First-principles data

When the reaction CCHCHCC* → CHCHCC* + C* on Al/Rh-terminated RhAl(110) is calculated with harmonic transition-state theory on rev-vdW-DF2 (remark: this method missed its lab check on barriers; the barrier may be too low, as DFT didn't follow the whole path), the log10 of the forward rate coefficient in s⁻¹ at 200 °C is -7.7, the log10 of the forward rate coefficient in s⁻¹ at 300 °C is -4.1, the log10 of the forward rate coefficient in s⁻¹ at 400 °C is -1.5 and the log10 of the reverse rate constant in s⁻¹ at 300 °C, per site at unit coverages is 6.6. When the elementary step (CH3)3CNH2* + * → CH3C(CH2)(CH3)NH2* + H* on Rh(111) is calculated with harmonic transition-state theory on r2SCAN+rVV10//rev-vdW-DF2 (remark: the same calculation in rev-vdW-DF2 missed its lab check on barriers; the slab's lower magnetic state isn't used), the log10 of the forward rate coefficient in s⁻¹ at 200 °C is 7.3, the log10 of the forward rate coefficient in s⁻¹ at 300 °C is 8.2, the log10 of the forward rate coefficient in s⁻¹ at 400 °C is 8.9, the log10 of the reverse rate constant in s⁻¹ at 300 °C, per site at unit coverages is 6.9 and the log10 of the reactive uptake coefficient per gas-surface collision at T = 300 °C is 0.0.